Calculated properties

We ran LDA on Ta2Mo2SSe7 (space group P3m1) and found that its near-Fermi-level density of states (DOS, window half-width ≈ 0.4 eV) is 0.366 states/eV per atom. We ran PBEsol on Pd-site Pt (Pt_Pd) in NiAs-type PdSb (1 in every 16 substituted) and found that its near-Fermi-level density of states (DOS, window half-width ≈ 0.4 eV) is 0.470 states/eV per atom. We ran LDA on TiNb2Al9 (space group C2/m) and found that its near-Fermi-level density of states (DOS, window half-width ≈ 0.4 eV) is 0.271 states/eV per atom. We ran r2SCAN on a neutral vanadium-site vacancy (v_V) in WVS3Se (space group P3m1, trigonal) (periodic cell with 24 atoms) and found that its near-Fermi-level density of states (DOS, window half-width ≈ 0.4 eV) is 0.322 states/eV per atom. We ran r2SCAN+D3(BJ) on NbSn2S6 (space group P-3m1, trigonal) and found that its near-Fermi-level density of states (DOS, window half-width ≈ 0.4 eV) is 0.227 states/eV per atom. We ran PBE on N-site C (C_N) (next to 4 Hf and 2 Ti) in Hf3TiN4 (space group Pm-3m, cubic) (1 in every 16 substituted) and found that its near-Fermi-level density of states (DOS, window half-width ≈ 0.4 eV) is 0.362 states/eV per atom. We ran PBE on Co3Ni3P4 (space group Pmm2) (remark: doubtful) and found that its near-Fermi-level density of states (DOS, window half-width ≈ 0.4 eV) is 0.419 states/eV per atom. We ran PBEsol on Pd substituting for Co in Fe3Co (space group P4/mmm) (25% Pd) and found that its near-Fermi-level density of states (DOS, window half-width ≈ 0.4 eV) is 0.716 states/eV per atom, its spin polarization ratio near the Fermi energy is -26.87 %, its total magnetic moment per cell is 36.88 μB and its largest local spin magnetic moment μ_spin is 2.721 μB. We ran revPBE on Al-site Sn (Sn_Al) in ScAlAs2 (space group R-3m, rhombohedral) (1 in every 7 substituted) and found that its near-Fermi-level density of states (DOS, window half-width ≈ 0.4 eV) is 0.276 states/eV per atom. When C-site B (B_C) in NbC (space group I4/mmm, tetragonal) (+1.6% biaxial strain in the (001) plane, 1/16 doping) is calculated with BLYP, the near-Fermi-level density of states (DOS, window half-width ≈ 0.4 eV) is 0.395 states/eV per atom. We ran PBEsol on Co3Cu (space group Pm-3m, cubic) and found that its near-Fermi-level density of states (DOS, window half-width ≈ 0.4 eV) is 1.134 states/eV per atom, its spin polarization ratio near the Fermi energy is -70.44 %, its largest local spin magnetic moment μ_spin is 1.701 μB, its orientationally averaged unscreened plasma frequency is 6.627 eV, its direction-averaged ρλ is 5.734 10⁻¹⁶ Ω m² and its ΔH_mix from the Fm-3m end members Cu and Co is 119.5 meV atom⁻¹. When Ca-site Sc (Sc_Ca) in 6R-CaSi2 (12.5% Sc doping) is calculated with PBEsol, the near-Fermi-level density of states (DOS, window half-width ≈ 0.4 eV) is 0.251 states/eV per atom. When a neutral Ti interstitial (Ti_i) in Ti8C5 (space group R-3m, rhombohedral) (periodic cell with 26 atoms) is calculated with PBE, the near-Fermi-level density of states (DOS, window half-width ≈ 0.4 eV) is 0.523 states/eV per atom. When Cl substituting for S (site 3 of 4) in TaMo3S8 (space group P-6m2) (1 in 24) is calculated with r2SCAN+D3(BJ), the near-Fermi-level density of states (DOS, window half-width ≈ 0.4 eV) is 0.308 states/eV per atom. When Ti4Nb3Al9 (space group P4/mmm) is calculated with PBEsol, the near-Fermi-level density of states (DOS, window half-width ≈ 0.4 eV) is 0.641 states/eV per atom. We ran PBEsol on a neutral Cu-site vacancy (V_Cu) (next to 2 As, 8 Cu and 2 Sb) in Cu4SbAs (space group P4mm, tetragonal) (periodic cell with 24 atoms) and found that its near-Fermi-level density of states (DOS, window half-width ≈ 0.4 eV) is 0.345 states/eV per atom. We ran PBEsol on Ga2B4N3P3 (space group Cm) and found that its near-Fermi-level density of states (DOS, window half-width ≈ 0.4 eV) is 0.059 states/eV per atom. When S-site Br (Br_S) (site 2 of 4) in Mo3VS8 (space group P-6m2, hexagonal) (4.17% Br doping) is calculated with PBE+D3(BJ) (remark: doubtful), the near-Fermi-level density of states (DOS, window half-width ≈ 0.4 eV) is 0.166 states/eV per atom. We ran r2SCAN+rVV10 on Sc-site Hf (Hf_Sc) in ScZrGa2Ge2 (space group C2, monoclinic) (1 in every 6 substituted) and found that its near-Fermi-level density of states (DOS, window half-width ≈ 0.4 eV) is 0.391 states/eV per atom. When C-site B (B_C) (next to 2 Hf and 4 Ta) in Hf3Ta2C5 (space group Immm, orthorhombic) (20% B doping) is calculated with r2SCAN, the near-Fermi-level density of states (DOS, window half-width ≈ 0.4 eV) is 0.200 states/eV per atom. We ran rev-vdW-DF2 on Cr substituting for W in NbWSe4 (space group P-3m1) (1 in 6) and found that its near-Fermi-level density of states (DOS, window half-width ≈ 0.4 eV) is 0.424 states/eV per atom. We ran PBE on Sn2Si2GeC3 (space group Cm, monoclinic) and found that its near-Fermi-level density of states (DOS, window half-width ≈ 0.4 eV) is 0.222 states/eV per atom and its highest Γ-point phonon frequency of the simulation cell is 940.0 1/cm. When a neutral C-site vacancy (V_C) in Nb4C2PS (space group P-6m2, hexagonal) (32-atom supercell at +2.4% (0001) epitaxial strain) is calculated with LDA, the near-Fermi-level density of states (DOS, window half-width ≈ 0.4 eV) is 0.395 states/eV per atom. We ran LDA on neutral S on the Sn site (S_Sn) (site 2 of 2) in Ti2Sn2S7Te (space group Pm, monoclinic) (periodic cell with 24 atoms) (remark: doubtful) and found that its near-Fermi-level density of states (DOS, window half-width ≈ 0.4 eV) is 0.178 states/eV per atom. We ran PBE on vanadium-site Sb (Sb_V) in VNbCN (space group R3m, rhombohedral) (14.3% Sb doping) and found that its near-Fermi-level density of states (DOS, window half-width ≈ 0.4 eV) is 0.470 states/eV per atom. When MnSnSb2O8 (space group C2/m, monoclinic) is calculated with PBE, the near-Fermi-level density of states (DOS, window half-width ≈ 0.4 eV) is 0.155 states/eV per atom, the spin polarization ratio near the Fermi energy is 39.47 % and the largest local spin magnetic moment μ_spin is 4.055 μB. We ran r2SCAN on Ge-site As (As_Ge) in A15 Nb3Ge (1 in every 8 substituted) (remark: doubtful: the average over energy may be far from the value at the Fermi level itself, and can even change the other way) and found that its near-Fermi-level density of states (DOS, window half-width ≈ 0.4 eV) is 0.925 states/eV per atom. We ran PBE on BaTiGe (space group P4/nmm) (under -1.6% of biaxial strain in the (001) plane) and found that its near-Fermi-level density of states (DOS, window half-width ≈ 0.4 eV) is 1.184 states/eV per atom. When a neutral F interstitial defect (F_i) in Mo3ReS7Te (space group P3m1, trigonal) (periodic cell with 36 atoms) is calculated with optB88-vdW, the near-Fermi-level density of states (DOS, window half-width ≈ 0.4 eV) is 0.136 states/eV per atom. We ran GFN1-xTB (tight binding) on Si2CGe (space group R3m) and found that its near-Fermi-level density of states (DOS, window half-width ≈ 0.4 eV) is 0.183 states/eV per atom. We ran PBEsol on Mg6Zn5In (space group Imm2, orthorhombic) and found that its near-Fermi-level density of states (DOS, window half-width ≈ 0.4 eV) is 0.325 states/eV per atom. When Cu-site Ni (Ni_Cu) in RuCu2Al6 (space group P-3m1, trigonal) (1 in every 8 substituted) is calculated with revTPSS, the near-Fermi-level density of states (DOS, window half-width ≈ 0.4 eV) is 0.389 states/eV per atom.